{"formula": "gas-phase reaction ZrCp(NMe2)3 + NH3 → ZrCp(NH2)(NMe2)2 + HNMe2", "xc": "ωB97M(2)//PBE0-D3(BJ)", "remark": "not checked against measurements", "ΔH_298K for the reaction [kJ mol⁻¹]": 3.2}
{"formula": "gas-phase dissociative electron attachment e⁻ + GeH2(SMe2) → GeH(SMe2)⁻ (as loosely held pieces) + H", "xc": "CCSD(T)//ωB97X-D3(BJ)", "remark": "not checked against measurements", "E_th (thermochemical, 0 K) [eV]": 2.45}
{"formula": "beta-trisilicon tetranitride", "case": "vacancy–vacancy complex (VN–VSi), charge -1, on the N site with 3 Si at 1.73 Å and the N site with 3 Si at 1.73 to 1.74 Å, atom: Si with 3 N at 1.76 to 1.78 Å, 1.6 Å from the defect", "xc": "r2SCAN ΔSCF", "remark": "such values missed their lab check; the frozen core may make Si's shifts 10 to 20% too large", "Si 2p core-level shift (CLS) referenced to the ideal bulk crystal [eV]": -0.78, "initial-state contribution to the Si 2p core-level shift relative to the perfect crystal [eV]": -0.29, "final-state contribution to the Si 2p core-level shift relative to the perfect crystal [eV]": -0.49}
{"formula": "PtSe₂ (top)/SnS₂ (bottom) bilayer with antiparallel alignment and AbC AcB stacking", "case": "bottom-up stacking notation, uppercase anions, strained into a commensurate 1×1 cell", "xc": "rev-vdW-DF2", "remark": "not checked against measurements", "valence band edge E_v relative to the vacuum above the top surface [eV]": -5.827, "energy of the conduction band bottom with the top-side vacuum level set to zero [eV]": -5.349}
{"formula": "NH₃-assisted Si-O hydrolysis step in aqueous etching of SiO₂ (modeled by the Si(OH)₃-OSi(OH)₃ cluster)", "case": "3 added explicit waters, c(etchant) = 1 mol/L, along the associative path", "xc": "ωB97M-V/SMD//B3LYP-D4", "remark": "this method missed its lab check", "ΔG(separated reactants → reactant complex) at 25 °C [kJ mol⁻¹]": 1.9, "Gibbs free energy of the first transition state (Si-O bond formation and H transfer) relative to the separated reactants at 25 °C [kJ mol⁻¹]": 48.8, "ΔG(INT) vs. separated reactants (adduct, 25 °C) [kJ mol⁻¹]": 37.2, "Gibbs free energy of TS2 (Si–O bond cleavage) relative to the separated reactants at 25 °C [kJ mol⁻¹]": 53.9, "relative Gibbs energy of the post-reaction complex (25 °C, separated reactants as zero) [kJ mol⁻¹]": 17.7}
{"formula": "clean W(110) surface", "case": "tetrakis(dimethylamido)hafnium adsorbed on a full inhibitor layer of trichloro(propyl)silane (bound by Si(nPr)Cl3 → SiC3H7* + 3 Cl*; 1.3 per nm²), less one molecule per cell,, A = 1.48 nm² per cell", "xc": "transition-state theory on r2SCAN+rVV10", "remark": "not checked against measurements; the inhibitors move aside, over an unknown barrier; with estimated vibrations", "Arrhenius desorption activation energy of the intact molecule at 250 °C [eV]": 3.93, "log10 of the frequency factor for molecular desorption in s⁻¹ at 250 °C": 23.7, "lg(k_des/s⁻¹), molecular desorption, T = 150 °C": -23.1, "lg(k_des/s⁻¹), molecular desorption, T = 250 °C": -14.2, "lg(k_des/s⁻¹), molecular desorption, T = 350 °C": -8.1}
{"formula": "4H-SiC(0001) with each outermost Si capped by one OH", "case": "F atom (bonded to B; accepting an H bond from O; one of 2 alike) of intact adsorbed BF3, at a coverage of 1.02/nm²", "xc": "r2SCAN on r2SCAN+rVV10 geometries", "remark": "an idealized termination", "Bader effective charge of fluorine in the ground state [e]": -0.84, "q_Bader(F) with the core hole (hole charge included) [e]": -0.02, "adsorbate's uptake of Bader electrons in response to core ionisation (overstates the charge transfer)": 0.11}
{"formula": "electron-impact ion-pair formation from gas-phase PtBr₃ giving PtBr₂⁺ and Br⁻", "xc": "ωB97M-V//ωB97X-D3(BJ)", "remark": "not checked against measurements; a ground state's spin is unsure", "E_th (thermochemical, 0 K) [eV]": 8.32}
{"formula": "bare Mo(110) versus amorphous SiO2 with 4.1 OH per nm²", "case": "initial uptake of MoCl5 after the inhibitor ethanol (100 Pa; a full layer wherever it stays), precursor at 10 Pa", "xc": "transition-state theory on rev-vdW-DF2//r2SCAN+rVV10 (no better than guessing on published processes)", "remark": "this method missed its lab check on sticking probabilities; first steps on ideal surfaces, not a film's selectivity; one patch of a glass that a learned potential made; the slab has a lower form; this approach missed its lab check on selectivity; uptake on Mo(110) is rough", "log10 of the relative uptake rate on Mo(110) versus SiO₂ at 250 °C": 2.0, "log10 of the relative uptake rate on Mo(110) versus SiO₂ at 400 °C": 2.5}
{"formula": "amorphous SiO2 with 4.1 OH per nm²", "case": "reaction O-H* + AlMe2(OiPr) → O-AlMe2* + iPrOH (AlMe2(OiPr) = isopropoxodimethylaluminium) at a full inhibitor layer of (dimethylamino)trimethylsilane (bound by SiMe3(NMe2) + H* → SiC3H9* + C2H7N; 2.8 per nm²), less one molecule per cell,, 1.45 nm² cell", "xc": "rev-vdW-DF2//r2SCAN+rVV10", "remark": "not checked against measurements; one patch of a glass that a learned potential made; the slab has a lower form", "ΔE_r for forming the adsorbed products from the non-interacting reactants [eV]": -1.25, "reaction energy from the separated reactants to the separated products [eV]": -0.67}
{"formula": "gaseous SnMe3Ph", "case": "name: trimethyl(phenyl)tin", "xc": "PBE0-D3(BJ)//ωB97X-D3(BJ)", "remark": "not checked against measurements; the ion is at best metastable", "electron affinity (adiabatic) [eV]": -0.54, "anion VDE [eV]": 0.72}
{"formula": "orthorhombic Au₂Al", "sg": "Pnma, No. 62", "case": "r2SCAN-relaxed structure, b < a < c", "xc": "r2SCAN + Boltzmann transport with a constant mean free path", "remark": "this method missed its lab check", "normal Hall coefficient at 295 K (low field along a, negative for n-type conduction) [×10⁻¹⁰ m³/C]": 2.81, "weak-field ordinary Hall coefficient at 295 K with the magnetic field along the b axis [×10⁻¹⁰ m³/C]": 0.970, "low-field ordinary Hall coefficient R_H at 295 K for B ∥ c [×10⁻¹⁰ m³/C]": 4.80, "ordinary R_H at 295 K (low-field limit, directional average, negative if electron-like) [×10⁻¹⁰ m³/C]": 2.86}
{"formula": "bare Au(111)", "case": "etch step HBr(g) → Br (on 3 Au) + H (on 1 Au) (HBr breaking its H-Br bond), 1.16 nm² cell", "xc": "rev-vdW-DF2//r2SCAN+rVV10", "remark": "not checked against measurements", "adsorption energy of the reactant in the initial state, negative when bound [eV]": -0.24, "reaction energy from the separated reactants to the product [eV]": -0.29}
{"formula": "the gas-phase dissociative ionization e⁻ + WCl → W⁺ + Cl + 2 e⁻", "xc": "CCSD(T)//ωB97X-D3(BJ)", "remark": "not checked against measurements; includes a large, rough spin-orbit shift", "E_th (thermochemical, 0 K) [eV]": 11.78}
{"formula": "gaseous Si(OMe)4", "case": "name: tetramethoxysilane", "xc": "ωB97X-D3(BJ)", "center-to-ligand Si-O separation [angstrom]": 1.629, "smallest O–Si–O valence angle [deg]": 107, "widest O–Si–O angle [deg]": 114}
{"formula": "polar orthorhombic (Pca21) Hf0.25Zr0.75O2", "case": "stress-free, one quasi-random Zr24Hf8O64 cell, single domain, axis 1 the long one and 3 along the polarization as counted from fluorite", "xc": "r2SCAN+rVV10", "clamped-ion term e33^(0) [C/m²]": 0.65, "e33^int [C/m²]": -2.24, "elastic constant C33 without internal-strain relaxation [GPa]": 431}